{"formula": "monoclinic In3Al2As2Sb3", "sg": "Cm", "case": "neutral antimony antisite on the indium site (SbIn) (next to 1 As and 3 Sb), 30-atom supercell", "xc": "GGA-PBE", "remark": "doubtful", "total magnetization of the cell [Bohr magnetons]": 0.223, "highest spin magnetic moment among all atomic sites [Bohr magnetons]": 0.041}
{"formula": "GeBi2Te4", "case": "neutral Bi-on-Te antisite (next to 3 Ge) in a sheet, under +1% of biaxial strain in its plane, 28-atom cell", "xc": "GGA-PBE", "remark": "doubtful", "total magnetization of the cell [Bohr magnetons]": 0.000, "highest spin magnetic moment among all atomic sites [Bohr magnetons]": 0.000}
{"formula": "monoclinic MgHfSi2O7", "sg": "C2", "case": "aluminum-on-silicon substitution (AlSi), on 1 of 6 sublattice sites", "xc": "GGA-PBE", "total magnetization of the cell [Bohr magnetons]": 1, "highest spin magnetic moment among all atomic sites [Bohr magnetons]": 0.314}
{"formula": "kyanite (Al2SiO5)", "case": "neutral missing aluminum atom (VAl) (site 3 of 4), 32-atom supercell", "xc": "LDA", "total magnetization of the cell [Bohr magnetons]": 3, "highest spin magnetic moment among all atomic sites [Bohr magnetons]": 0.304}
{"formula": "wurtzite aluminium arsenide", "sg": "P6_3mc", "case": "tin-on-arsenic substitution (SnAs), on 1 of 18 sublattice sites", "xc": "SCAN", "remark": "doubtful: the moment doesn't fit the electron count, so bands are partly filled on this k-mesh", "total magnetization of the cell [Bohr magnetons]": 0.501, "highest spin magnetic moment among all atomic sites [Bohr magnetons]": 0.147}
{"formula": "monoclinic Ca4Hf3ZrS12", "sg": "Pm", "case": "neutral missing sulfur atom (VS) (site 10 of 12), 40-atom supercell", "xc": "GGA-PBE", "remark": "doubtful: the moment doesn't fit the electron count, so bands are partly filled on this k-mesh", "total magnetization of the cell [Bohr magnetons]": 0.590, "highest spin magnetic moment among all atomic sites [Bohr magnetons]": 0.155}
{"formula": "SnSi4", "sg": "Cm", "case": "neutral Sn vacancy (site 1 of 2), 30-atom cell", "xc": "vdW-DF-C09", "remark": "doubtful: the moment doesn't fit the electron count, so bands are partly filled on this k-mesh", "total magnetization of the cell [Bohr magnetons]": 0.555, "highest spin magnetic moment among all atomic sites [Bohr magnetons]": 0.242}
{"formula": "monoclinic GaAl5N6", "sg": "Cm", "case": "neutral hydrogen interstitial (H_i), 36-atom supercell", "xc": "GGA-PBEsol", "total magnetization of the cell [Bohr magnetons]": 0.926, "highest spin magnetic moment among all atomic sites [Bohr magnetons]": 0.591}